Simulation summary

With DD-r2SCAN, we obtain for a pair made of interstitial H and a Cl dopant on a C site (H_{i}–Cl_{C}) in 4H-silicon carbide (space group P63mc, #186) (in its lowest form at each charge) (remark: not checked against measurements) a V_rel (q = 0) of 15.0 Å^3, a rate of change of formation energy with (001) in-plane biaxial tensile strain at charge 0 of -414 meV/%, a strain sensitivity of the defect formation energy under [100] uniaxial tensile stress, signed minimum over orientations (q = 0) of -181 meV/% and a rate of change of the formation energy with uniaxial-stress tensile strain along [100], q = 0, highest value over orientations of -133 meV/%.
With ωB97X-D3(BJ), we obtain for the product complex of the gas-phase reaction Si(CH3)2(N(CH3)2)2 + Si(OH)(NH2)3 → Si(CH3)2(N(CH3)2)(OSi(NH2)3) + HN(CH3)2 (singlet; second reactant: a molecular model of a silanol on nitride; surface modeled: silicon nitride) a r(H–N) for the bond made in the reaction of 1.02 Å and a Mayer bond order for the hydrogen–nitrogen bond established in the course of the reaction of 0.94.
With hybrid DFT (HSE06), we obtain for an O vacancy with added NH near the interface of HfO2/SiO2 on Si0.75Ge0.25(001) strained to Si (0.1 Å into the amorphous SiO2 from interface 1, the upper (001) face of Si0.75Ge0.25 against SiO2) (remark: one site in one model; not checked against measurements) a binding energy with respect to a gas-phase NH radical, positive when bound, with charge q = 0 before and after of 5.30 eV, a binding energy (positive if bound) relative to a free NH radical (Fermi level at the VBM of Si0.75Ge0.25) of 5.30 eV, a binding energy (positive if bound) relative to a free NH radical (Fermi level at mid-gap of Si0.75Ge0.25) of 5.30 eV and a binding energy (positive if bound) relative to a free NH radical (Fermi level at the CBM of Si0.75Ge0.25) of 5.30 eV.
With r2SCAN on PBEsol geometries, we obtain for Si randomly substituted for Ni in cubic Ni3Si (trinickel silicide) (space group Pm-3m, #221) (5.8 per 100 lattice sites, or 8% of the Ni sites) an approximate percentage of the projected density of states at EF on Si atoms of 6 % and an approximate percentage of the projected density of states at EF on Ni atoms of 94 %.
Calculations on the gas-phase dissociative electron attachment e⁻ + TaCl4(OSiMe3) → TaCl3(OSiMe3) + Cl⁻ with r2SCAN-D4//ωB97X-D3(BJ) (remark: not checked against measurements) yield a thermochemical threshold at 0 K of 0.53 eV.
Calculations on the reaction Ru(tmm)(CO)3 → C7H5O3Ru* + H* (by C-H scission; Ru(tmm)(CO)3 = tricarbonyl(trimethylenemethane)ruthenium) at a full inhibitor layer of hexanethiol (bound by HexSH → C6H13S* + ½ H2; 5.7 per nm²), less one molecule per cell, on bare Ru(0001) (1.57 nm² cell) with r2SCAN+rVV10 (remark: not checked against measurements) yield an energy of the transition state with respect to the separated reactants of 0.73 eV, an activation energy from the adsorbed state of 1.31 eV, a change in transition-state energy due to the inhibitor (inhibited − uninhibited, most favorable site on each) of 4.36 eV and a reaction energy with the products still adsorbed, referenced to the separated reactants of 0.16 eV.
Calculations on the etch step (*Si)GeBr3 → *SiBr + GeBr2(g) (GeBr2 leaving) on Si(111) whose top-layer Si atoms each carry one H (1.15 nm² cell) with rev-vdW-DF2//r2SCAN+rVV10 (remark: not checked against measurements) yield a ΔE to the adsorbed final state, prior to desorption of 0.17 eV.
Calculations on a surface Ru atom (bonded to 6 Al and 4 Ru, and to 2 Cl of the adsorbate; 0.1 Å above the adsorbate-free surface's top heavy atom) beside reacted Si2Cl6 (split into Cl3Si2 (on Ru) and 3 × Cl (on Al and Ru)) on bare RuAl(110) (coverage 1.00 per nm²) with r2SCAN ΔSCF on r2SCAN+rVV10 geometries (remark: its lab check passed, but had no case like this; its calibration, in a metal, may not carry over; other products may be lower) yield a Ru 3d5/2 core-electron binding energy (CEBE) from EF on a scale anchored to one measured line of 278.98 eV.
With DFT (PBEsol), we obtain for a supported Pd_2 cluster on bare α-Al2O3(0001) (lowest form found, unreacted with the surface) (remark: the same calculation in r2SCAN+rVV10 missed its lab check; the flat form isn't level) an energy gain per atom on clustering of isolated adatoms (positive if clustering is favourable) of 0.43 eV, a detachment energy of one atom to an isolated adatom of 0.85 eV, an excess energy per atom relative to the bulk metal of 2.32 eV and a binding energy per atom relative to free atoms (positive = bound) of 2.13 eV.
Calculations on the reaction O-H* + Ru(EtCp)2 → O-Ru(EtCp)* + EtCpH (Ru(EtCp)2 = bis(ethylcyclopentadienyl)ruthenium) at a full inhibitor layer of butyltrihydroxysilane (bound by Si(nBu)(OH)3 + H* → SiC4H11O2* + H2O; 2.8 per nm²), less one molecule per cell, on OH-terminated amorphous SiO2 (4.1 OH nm⁻²) (1.45 nm² cell) with r2SCAN+rVV10 (remark: an unconfirmed saddle; one patch of a glass that a learned potential made; the slab has a lower form) yield a transition-state H–C distance (reacting atoms) of 1.41 Å, a transition-state Ru–O distance (reacting atoms) of 2.29 Å, a transition-state O–H distance (reacting atoms) of 1.22 Å, a reacting ruthenium–carbon distance at the transition state, shortest of 5 of 2.19 Å and a transition-state Ru···C separation, maximum of 5 reacting pairs of 2.96 Å.
Calculations on gaseous WCl2⁻ (anion of: tungsten dichloride) with ωB97M-V//ωB97X-D3(BJ) (remark: a ground state's spin is unsure) yield a ground-state spin multiplicity (2S + 1) of 4.
Calculations on the gas-phase reaction AlMe2Br → AlMe2 + Br with a collision-limit estimate on PBE0-D3(BJ) (remark: not checked against measurements) yield a log10 of the upper-bound first-order rate constant (s⁻¹) in the high-pressure limit at 200 °C of -31.4, a log10 of the upper-bound first-order rate constant (s⁻¹) in the high-pressure limit at 300 °C of -23.1 and a log10 of the upper-bound first-order rate constant (s⁻¹) in the high-pressure limit at 400 °C of -17.3.
Calculations on tBuCOOH adsorbed on bare RuO2(110) (coverage 0.85 per nm², intact) with r2SCAN+rVV10 (remark: the slab's magnetism is unchecked; the slab's magnetism is probably much exaggerated; at best metastable, as a reacted form is lower in r2SCAN+rVV10) yield a surface distortion energy of 0.08 eV, an E_def(adsorbate) of 0.11 eV, an interaction energy of the strained adsorbate and surface in the distortion/interaction analysis of -1.20 eV and a ΔEc,nl on adsorption (nonlocal dispersion term) of -0.50 eV.
Calculations on an N atom (in C2H6N; bonded to 2 C, and to 2 Ir of the surface) of the adsorbed product of the step SiMe3* → SiMe2* + Me* (earlier: SiMe3(NMe2) dissociates at its bond to NMe2) on bare (111)-oriented iridium surface (coverage 0.98 per nm²) with r2SCAN+rVV10 (remark: the product may have lower forms) yield a N–C bond length of 1.47 Å, a closest N–Ir contact distance to the surface of 2.11 Å, a distance from N to the farthest surface Ir atom bonded to it of 2.15 Å and a vertical distance above the highest heavy atom of the adsorbate-free surface of 1.8 Å.
Calculations on the gas-phase dissociative ionization e⁻ + Nb(O)Me → NbMe⁺ + O + 2 e⁻ with CCSD(T)//ωB97X-D3(BJ) (remark: not checked against measurements; some of this molecule's thresholds have a large triples correction) yield a thermochemical threshold at 0 K of 14.45 eV.
With DFT (r2SCAN), we obtain for an O atom (bonded to 1 Ga and 3 Zn; 3.97 Å from the defect) at interstitial H (charge +1; as a hydroxyl; nearest metals Zn at 2.4 Å, Zn at 2.5 Å, Zn at 2.5 Å, In at 2.7 Å and Ga at 2.9 Å) in amorphous InGaZnO4 (remark: not checked against measurements; a learned potential made the glass; without the cell's charged background, about 0.2 eV higher per unit of positive charge; with the core hole its sign may differ) an initial-state chemical shift of the O 1s binding energy from its mean in the defect-free film of 0.46 eV and an initial-state O 1s core-level binding energy shift relative to the same atom in the defect-free structure of 0.12 eV.